Simulation summary

hexagonal Y<sub>3</sub>PdNiCuAl<sub>3</sub> [#174]
functional: r2SCAN meta-GGA
bulk modulus: 94 GPa

Zr2AuGa3 [R-3m]
functional: PET-OMat-S (machine-learned potential)
bulk modulus: 118 GPa

CaGe4O9 [C2]
functional: MACE-MPA-0 (machine-learned potential)
bulk modulus: 112 GPa

trigonal AlB<sub>7</sub>P<sub>6</sub>As<sub>2</sub> [#156]
functional: MACE-MPA-0 (machine-learned potential)
bulk modulus: 124 GPa

orthorhombic ordered HfSn<sub>0.5</sub>Si<sub>0.5</sub>O<sub>4</sub> [#44]
functional: SevenNet-0+D3(BJ) (machine-learned potential)
bulk modulus: 212 GPa

CoCu4Al2 [I4mm]
functional: MACE-MPA-0 (machine-learned potential)
bulk modulus: 120 GPa

GdAu2Mg [Fm-3m]
functional: r2SCAN meta-GGA
bulk modulus: 89 GPa

RbBiSTe [R3m]
functional: DFT (PBEsol)
bulk modulus: 33 GPa

Rh4CoAl5 [P4/mmm]
functional: r2SCAN meta-GGA
bulk modulus: 206 GPa

Cd2SeTe [P3m1]
functional: r2SCAN meta-GGA
bulk modulus: 44 GPa

triclinic Cu<sub>2</sub>ZnSiS<sub>3</sub>Te [#1]
functional: PET-OMat-S (machine-learned potential)
bulk modulus: 67 GPa

trigonal ordered KTaSe<sub>1.5</sub>S<sub>0.5</sub> [#156]
functional: DFT (PBEsol)
bulk modulus: 70 GPa

hexagonal intermetallic Nb<sub>4</sub>Au<sub>3</sub> [#191]
functional: DFT (PBEsol)
bulk modulus: 201 GPa

WC-type VC
functional: PET-OMat-S (machine-learned potential)
bulk modulus: 307 GPa

cubic intermetallic IrSn<sub>2</sub> [#225]
functional: HSE06 hybrid DFT
bulk modulus: 133 GPa

cubic Ti<sub>3</sub>GeO [#221], on the lattice of Ti3PbO
functional: r2SCAN meta-GGA
bulk modulus: 78 GPa

monoclinic Li<sub>2</sub>ZnSiS<sub>2</sub>Te<sub>2</sub> [#5]
functional: PET-OMat-S (machine-learned potential)
bulk modulus: 36 GPa

tetragonal intermetallic HfNb<sub>2</sub>Cu [#123]
functional: r2SCAN meta-GGA
bulk modulus: 151 GPa

trigonal zinc telluride (ZnTe) [#164]
functional: rev-vdW-DF2
bulk modulus: 24 GPa
measured: ZnTe (cubic ZnS type, F-43m): bulk modulus = 51 GPa (mean cation polyhedral modulus, equals crystal's by symmetry)

tetragonal CuGaSiTe<sub>4</sub> [#82], on the lattice of CuInSiTe4
functional: MACE-MPA-0 (machine-learned potential)
bulk modulus: 21 GPa

hexagonal magnesium vanadium boride (MgV<sub>2</sub>B<sub>6</sub>) [#191]
functional: PET-OMat-S (machine-learned potential)
bulk modulus: 214 GPa

MgZrS2 [P63/mmc]
functional: r2SCAN meta-GGA
bulk modulus: 109 GPa

Ba2Pd6GeAs [R-3m]
functional: DFT (PBEsol)
bulk modulus: 97 GPa

trigonal strontium magnesium lithium arsenide (Sr<sub>3</sub>Mg<sub>2</sub>Li<sub>2</sub>As<sub>4</sub>) [#164]
functional: PET-OMat-S+D3(BJ) (machine-learned potential)
bulk modulus: 47 GPa

tetragonal Ba<sub>4</sub>PBiO [#107]
functional: MACE-MPA-0 (machine-learned potential)
bulk modulus: 34 GPa

tetragonal intermetallic YScGa<sub>6</sub> [#123]
functional: PET-MAD-S 1.6 (machine-learned potential)
bulk modulus: 62 GPa

monoclinic AgGe<sub>2</sub>As<sub>3</sub> [#9]
functional: PET-OMat-S (machine-learned potential)
bulk modulus: 53 GPa

tetragonal intermetallic HfTa<sub>3</sub>Nb<sub>4</sub> [#141]
functional: PET-OMat-S (machine-learned potential)
bulk modulus: 157 GPa

monoclinic ordered Mg<sub>0.5</sub>Hg<sub>0.5</sub>Te [#15]
functional: r2SCAN meta-GGA
bulk modulus: 18 GPa

rhombohedral ordered Na<sub>0.5</sub>Li<sub>0.5</sub>CaBr<sub>3</sub> [#146]
functional: PET-OMat-S (machine-learned potential)
bulk modulus: 21 GPa

rhombohedral hafnium selenide (HfSe<sub>2</sub>) [#166]
functional: rev-vdW-DF2
bulk modulus: 33 GPa

cubic aluminum telluride (AlTe) [#225], on the lattice of InTe
functional: r2SCAN meta-GGA
bulk modulus: 21 GPa